Calculated properties

| Formula | Symmetry | System | Method | Minimum optical phonon frequency ω_min at the Γ point (imaginary modes negative) [cm⁻¹] |
|---|---|---|---|---|
| C15 V2Ta | - | ε_[001] = +2%, uniaxial | PBEsol | 151.2 |
| B2AsSb | P3m1 | - | PET-OMAD-S (machine-learned potential) | 86.67 |